DFT results

Within LC-ωPBE-D3(BJ)/SMD//B3LYP-D4, acid hydrolysis of the Si–Ge bond in the SiGe cluster model SiH3-GeH3 by aqueous H3O⁺ (1 M etchant, +3 explicit H2O, direct reaction, no adduct formed) (remark: this method missed its lab check; probably too high, as the hydronium must stay beside the bond) is found to have a complexation free energy at 25 °C (reactant complex minus separated reactants) of 32.0 kJ mol⁻¹, a Gibbs free energy of the transition state (Si–O formation, Si–Ge cleavage, 2 H transfers) relative to the separated reactants at 25 °C of 171.7 kJ mol⁻¹ and a relative Gibbs energy of the post-reaction complex (25 °C, separated reactants as zero) of -7.7 kJ mol⁻¹.
Within ωB97M-V//ωB97X-D3(BJ), the homogeneous gas reaction RhH(CO)4 + CF3 → Rh(CO)4 + CHF3 (abstraction route) (remark: this method missed its lab check on transition metals' reaction enthalpies) is found to have an enthalpy of reaction at 298 K of -157.1 kJ mol⁻¹, a free enthalpy of reaction ΔrG at 100 °C and 1 bar of -157.2 kJ mol⁻¹, a free enthalpy of reaction ΔrG at 200 °C and 1 bar of -157.0 kJ mol⁻¹, a free enthalpy of reaction ΔrG at 300 °C and 1 bar of -156.6 kJ mol⁻¹ and a free enthalpy of reaction ΔrG at 400 °C and 1 bar of -156.1 kJ mol⁻¹.
O at the P position paired with O at the P position (O_P–O_P) in zinc blende GaP (charge +2, C2v symmetry, local vibrational mode: the 2nd highest of 6 found about its light atoms, shared by the defect's O and O) was studied in HSE06 at r2SCAN's lattice, where its ω_harm (64-site cell, 1 k-point) equals 432 1/cm.
the gas-phase reaction Rh(Me-amd)(CO)2 + CH3 → Rh(CH3NC(CH3)NCH2)(CO)2 + CH4 (Me-amd: N,N'-dimethylacetamidinate) was studied in transition-state theory with Eckart tunneling on ωB97M-V//ωB97X-D3(BJ) (remark: not checked against measurements), where its common logarithm of the limiting high-pressure reaction probability per collision at 100 °C equals -8.1, its common logarithm of the limiting high-pressure reaction probability per collision at 200 °C equals -7.4, its common logarithm of the limiting high-pressure reaction probability per collision at 300 °C equals -6.9 and its common logarithm of the limiting high-pressure reaction probability per collision at 400 °C equals -6.4.